| formula | case | method | remark | quadrupole coupling constant C_Q of ¹¹⁵In [MHz] |
|---|---|---|---|---|
| amorphous InGaZnO4 (cooled at 3 K/ps) | In atom (bonded to 6 O at 2.04 to 2.37 Å), defect-free, quenched sample 1 | r2SCAN with semicore states | such values missed their lab check, which had only other elements; a learned potential made the glass; the sign means little, as η is near 1 | 167 |